DFT results

* RhPO5 in C2/c: BEEF-vdW density of states within about 0.4 eV of the Fermi level 0.555 states/eV per atom, largest spin moment on one atom 0.003 μB
* cubic TlNaCs2F6 in Fm-3m, cubic, O_F, O doping level: 4.17%: MS-PBEl net spin moment of the cell 1 μB, largest spin moment on one atom 0.768 μB
* TaW3Al12 in Immm: PET-OMAD-S (machine-learned potential) volume 15.0 Å³ per atom
* W4Mo4Cr in Fmmm, (100) surface, 8.8 Å film: PET-OMat-S (machine-learned potential) surface energy 2.98 J/m²
* MgSc3N in Pm-3m, neutral N vacancy, 35-atom cell: DFT (PBEsol) density of states within about 0.4 eV of the Fermi level 0.963 states/eV per atom
* tetragonal AlPtRuTi in P4mm, tetragonal, Nb_Ti, sublattice concentration 1/8: PET-OMat-S (machine-learned potential) substitution energy 1.37 eV
* CaAu5Al in I-4m2: DFT (PBEsol) computed band gap 0.00 eV
* orthorhombic Ir2CaB2(010) surface in Fddd, orthorhombic, 6.9 Å thick layer: hybrid DFT (HSE06) (remark: doubtful: it includes the strain energy of another functional's geometry) surface energy 2.11 J/m²
* orthorhombic BiPd4As3(100) surface in Imm2, orthorhombic, 9.7 Å thick layer: r2SCAN+SOC (remark: doubtful: it includes the strain energy of another functional's geometry) surface energy 0.68 J/m²
* orthorhombic MoW2Nb2(110) surface in Fmm2, orthorhombic, 6.5 Å thick layer: DFT (r2SCAN) computed band gap 0.00 eV
* monoclinic CaP2O4H4 in C2/c, monoclinic, V_H^{×} (site 1 of 2), 66-atom supercell: TASK computed widest gap near the Fermi level 3.442 eV, computed gap between filled and empty levels 2.523 eV
* rhombohedral Hf3S2SeTe3 in R3, rhombohedral, two-dimensional structure, 4-layer-thick film: r2SCAN+D3(BJ) electron affinity 4.72 eV
* Li2CaAg2P2 in R-3m, (10-11) surface, 3.6 Å film: DFT (r2SCAN) electron affinity 2.92 eV
* monoclinic Cd2Mg2SeTe3 in C2, monoclinic, V_Mg^{×} (next to 1 Se and 3 Te), 32-atom supercell: DSH (remark: doubtful: a hybrid seldom loses a moment, so this one has probably kept a false state from its start) computed widest gap near the Fermi level 1.910 eV, computed gap between filled and empty levels 0.000 eV, net spin moment of the cell 0.000 μB, largest spin moment on one atom 0.078 μB
* tetragonal HgCdMg2Te4 in I-4, tetragonal: vdW-DF-cx computed widest gap near the Fermi level 1.271 eV, computed gap between filled and empty levels 1.271 eV
* YZrHCl in R3m: DFT (PBEsol) lattice constant a 3.478 Å, lattice constant c 21.82 Å, density 4.722 g/cm³, mean distance to the nearest neighbour 2.428 Å, shortest distance between two atoms 2.087 Å